Simulation summary

| crystal | symmetry | method | result |
|---|---|---|---|
| Sc₂PdPt₉ | P4/mmm, #123 | r2SCAN | electric field gradient Vzz at Sc -0.41 ×10²¹ V/m²; asymmetry parameter of the electric field gradient at Sc 0.00; Sc quadrupolar coupling constant CQ (absolute value) 2.18 MHz; max. NQR freq. (Sc) 0.468 MHz; electric field gradient Vzz at Pd -3.09 ×10²¹ V/m²; asymmetry parameter of the electric field gradient at Pd 0.00 |
| Rb₅CrCl₈ | Cmmm, #65 | r2SCAN+U+rVV10 | average volume per atom 37.2 A^3/atom |
| RaCd2Sb2 | P-3m1 | r2SCAN+rVV10 | energy spacing of the two uppermost valence bands 0.00 eV |
| AgVF₅ | C2/c, #15 | r2SCAN+U | hydrostatic pressure coefficient of the energy gap 78.3 meV/GPa; calculated change in band gap per unit volumetric strain -1.16 eV; calculated V(∂Eg^dir/∂V) -1.31 eV; log-log slope of magnetic moment versus volume -0.13; bulk modulus 14.8 GPa |
| rock-salt EuS | Fm-3m | r2SCAN+rVV10 | Eu 5d orbital occupancy per atom 1.5; Eu 4f orbital occupancy per atom 6.9; DOS-weighted average of E − EF over occupied Eu 4f states -0.33 eV; S 3p orbital occupancy per atom 4.6; DOS-weighted average of E − EF over occupied S 3p states -4.00 eV |
| AgInGeS₄ | I4̄, #82 | r2SCAN | effective mass of electrons in the (001) plane 0.26 m0; me*[001] 0.27 m0 |
| CaPt₃Al₅ | Cmcm, #63 | r2SCAN | ħω_p (intraband, unscreened) 4.52 eV; unscreened plasma energy (minimum over polarisation directions) 2.83 eV; lowest plasmon energy 16.52 eV; LSPR quality factor −ε′/ε″ (λ = 633 nm) 0.92; solar absorptance of an opaque sample 35 %; daylight transmittance of a 10 nm film 39 % |
| NaTlAgCl₃ | P2₁/m, #11 | r2SCAN+rVV10 | Bader partial charge averaged over Na sites 0.88 e; Bader partial charge averaged over Tl sites 0.74 e; Bader partial charge averaged over Ag sites 0.51 e; Bader partial charge averaged over Cl sites -0.71 e |
| Zr₃Ir₂AuZn₃ | P6̄2m, #189 | r2SCAN | Bader volume averaged over Zr sites 13.7 Å³; Bader volume averaged over Ir sites 24.2 Å³; Bader volume averaged over Au sites 22.9 Å³; Bader volume averaged over Zn sites 14.4 Å³ |
| Y₂RhAu | P4/mmm, #123 | r2SCAN | Bader volume averaged over Y sites 15.1 Å³; Bader volume averaged over Rh sites 27.4 Å³; Bader volume averaged over Au sites 28.4 Å³ |
| Pd₅Si | C2/m, #12 | r2SCAN | average volume per atom 14.6 A^3/atom |
| Ba2Se3 | I41md | HSE06 | calculated lowest direct bandgap 1.55 eV; calculated band gap including spin-orbit coupling 1.54 eV |
| La2FeZnC | P4/mmm | r2SCAN | ε2^inter(0.5 eV) 76; ε2^inter(0.75 eV) 49; ε2^inter(1 eV) 35; ε2^inter(1.25 eV) 21; ε2^inter(1.5 eV) 22; ε2^inter(2 eV) 17 |
| BaCuInSn₂ | Imm2, #44 | r2SCAN | Ba 5p orbital occupancy per atom 6.0; DOS-weighted average of E − EF over occupied Ba 5p states -13.96 eV; Cu 3d orbital occupancy per atom 9.8; DOS-weighted average of E − EF over occupied Cu 3d states -3.23 eV; In 5s orbital occupancy per atom 1.4; DOS-weighted average of E − EF over occupied In 5s states -5.15 eV |
| C₁₀H₁₈CuN₄O₁₄P₄ | P1̄, #2 | r2SCAN+rVV10 | density-of-states mass of conduction electrons 13 m0; conduction band effective density of states Nc at room temperature 1.2e+21 cm^-3; gap to the next-higher conduction band in the same spin channel 2.64 eV; separation between the spin-up and spin-down conduction band minima 2.66 eV; valence-band hole effective mass 13 m0; effective hole mass for density of states calculations 5.7 m0 |
| Fr₂RbZrOF₅ | I4mm, #107 | r2SCAN shifted to the HSE06 gap | refractive index in the long-wavelength limit 1.59; ion-clamped dielectric constant 2.52; refractive index at a wavelength of 589 nm 1.60; Δn(λ → ∞) 0.068; birefringence (λ = 589 nm) 0.074; constringence 62 |